Simulation summary

transition-state theory on HSE06-D3(BJ)//r2SCAN+rVV10 run on model SiOCH: methylated a-SiO2, 2.8 Si-CH3 nm⁻², 1.4 OH nm⁻², reaction [C7H5O2]* + Ru(EtCp)2 → EtCp* + [C7H5O2]Ru(EtCp) (Ru(EtCp)2 = bis(ethylcyclopentadienyl)ruthenium) at a full inhibitor layer of benzoic acid (bound by PhCOOH + OH* → C7H5O2* + H2O; 0.7 per nm²), 1.45 nm² supercell, gas pressure 10 Pa (remark: not checked against measurements; a higher saddle may lie on the way; from a constrained structure, not a true saddle; one patch of a glass that a learned potential made; the slab may have a lower form; with estimated vibrations) finished: log10(k/s⁻¹) from the adsorbed state at 250 °C = -27.8
transition-state theory on optB88-vdW//r2SCAN+rVV10 run on non-crystalline Si3N4 with 4.3 surface NH2 and 4.3 surface NH per square nanometer, reaction N-H* + Ru(EtCp)2 → N-Ru(EtCp)* + EtCpH (Ru(EtCp)2 = bis(ethylcyclopentadienyl)ruthenium) at a full inhibitor layer of butyltrihydroxysilane (bound by Si(nBu)(OH)3 + NH2* → SiC4H11O3* + NH3; 3.4 per nm²), less one molecule per cell,, 1.16 nm² supercell, gas pressure 10 Pa (remark: not checked against measurements; an unconfirmed saddle; its edge-sharing tetrahedra may be unusually reactive; one patch of a glass that a learned potential made; the reference layer relaxed to a lower form; the slab has a lower form; with estimated vibrations) finished: log10(k/s⁻¹) from the adsorbed state at 250 °C = -20.3